Calculated properties

When LaAgMoWO8 in I-4 is calculated with hybrid DFT (HSE06), the formation energy referenced to the I-4 phases of LaAgMo2O8 and LaAgW2O8 is -1.636 meV per atom.